Simulation summary

1. NiFe5 [C2/m]: GGA-PBE near-Fermi-level density of states (DOS, window half-width ≈ 0.2 eV) 0.848 states/eV per atom, spin polarisation of the electronic states near the Fermi level -44.63 %, largest local magnetic moment (spin contribution) 2.591 μ_B
2. LiMg14Hf [Amm2]: LAK (remark: doubtful: it includes the strain energy of another functional's geometry) E_f 0.06 eV per atom
3. MnSe [R-3m], -2% biaxial strain in the (0001) plane: HSE06 magnetic moment 0.00 Bohr magnetons per atom
4. ordered In0.5Al0.5N [R3m], at 8 GPa: GGA-PBEsol lowest q = 0 optical phonon frequency ν_opt (minus sign if imaginary) 132.9 1/cm